Simulation summary

crystal & case & method & remark & thermochemical threshold E$_{th}$(0 K) [eV] \\
\hline
gas-phase dissociative electron attachment e⁻ + SiH3(OiPr) → SiH3 + OiPr⁻ & - & PBE0-D3(BJ)//ωB97X-D3(BJ) & not checked against measurements & 2.85 \\
dissociative ionization of gaseous PFBr$_2$ into PFBr + Br⁺ + 2 e⁻ by electron impact & - & B2GP-PLYP-D3(BJ)//ωB97X-D3(BJ) & not checked against measurements & 14.37 \\
O⁻ formation from gaseous VO(OH)$_2$ by electron-induced ion-pair dissociation, leaving V(OH)$_2$⁺ & - & CCSD(T)//ωB97X-D3(BJ) & not checked against measurements; some of this molecule's thresholds have a large triples correction & 12.53 \\
loss of Cl⁻ from GaH$_2$Cl on gas-phase electron attachment to leave neutral GaH$_2$ & - & CCSD(T)//ωB97X-D3(BJ) & not checked against measurements & 1.04 \\
the gas-phase dissociative electron attachment e⁻ + C5Me5H → C9H13⁻ (SMILES CC1=C(C)C(C)=C(C)[CH]1) + CH3 & parent molecule: pentamethylcyclopentadiene & r2SCAN-D4//ωB97X-D3(BJ) & not checked against measurements & 1.30 \\
gas-phase negative ion formation via e⁻ + LuBr$_3$ → LuBr$_2$⁻ + Br & - & CCSD(T)//ωB97X-D3(BJ) & not checked against measurements & 2.59 \\
gas-phase dissociative electron attachment e⁻ + MgH(OEt) → Mg(OEt) + H⁻ & - & CCSD(T)//ωB97X-D3(BJ) & not checked against measurements & 2.25 \\
gas-phase ion-pair formation e⁻ + InHEt2 → InHEt⁺ + C2H5⁻ + e⁻ & - & ωB97M-V//ωB97X-D3(BJ) & not checked against measurements & 8.84 \\